Task: estimate the PBEsol result for Ca$_2$Al$_2$S$_5$ (Ima2).
Answer: electron band mass 0.46 m0

Task: estimate the HSE06 result for Au4GaAl3 (P4/mmm) (on the lattice of Rh4GaAl3).
Answer: N(E) within ~0.2 eV of E$_F$ 0.260 states/eV per atom

Task: estimate the PBEsol result for SnGe7C4 (C2).
Answer: V/N 15.7 Å³/atom

Task: estimate the r²SCAN result for RbAgO$_2$ (Cmcm).
Answer: V/N 21.2 Å³/atom

Task: estimate the evGW0@r2SCAN result for CdB$_2$PbO$_6$ (R$\bar{3}$).
Answer: calculated electronic band gap 2.97 eV

Task: estimate the GAM result for NaHgSbTe$_4$ (I$\bar{4}$).
Answer: harmonic mean of the directional hole effective masses 0.904 m0

Task: estimate the HISS result for Mg$_2$CdZn$_2$Se$_5$ (I$\bar{4}$m2) (same cell size and shape as Mg$_2$CdZn$_2$S$_5$).
Answer: calculated electronic band gap 3.64 eV

Task: estimate the PBEsol result for AgPbTeF (P4/nmm) (remark: doubtful).
Answer: harmonic mean of the directional hole effective masses 0.559 m0